DFT results

Compound; Case; Functional; Remark; C_Q(¹⁷O) [MHz]
amorphous InGaZnO4 of low density (5.24 g/cm³); "O atom (bonded to 3 In; to 4 In without the defect; 3.00 Å from the defect) at an O vacancy holding one H (charge -1; as H on metal; the missing O was bonded to 2 In and 1 Ga; nearest metals In at 1.6 Å, In at 2.0 Å, In at 2.9 Å, In at 3.5 Å and Ga at 3.5 Å)"; HSE06 on r²SCAN geometries; "such values missed their lab check; a learned potential made the glass; metals trap two of the electrons, and in HSE06 such forms are almost never as stable as charge +1"; 5.86